Calculated properties

When hexagonal Li$_{5}$Zn [P$\bar{6}$2m] is calculated with GGA-PBE (remark: doubtful: the cell and its end members may not have kept one structure), the mixing energy relative to Li and Zn in the P63/mmc structure is -69.80 meV per atom.